{"compound": "Si: silicon with 3 B, 1 N and 1 H added, and 3 Si removed, in charge state −2, structure fc4e86", "method": "r2SCAN meta-GGA", "energy relative to the initial configuration [eV]": -1.90}
{"compound": "HfO2: monoclinic HfO2 with 3 O added, in charge state −2, structure b6f5c7", "method": "PBEsol", "energy relative to the initial configuration [eV]": -0.57}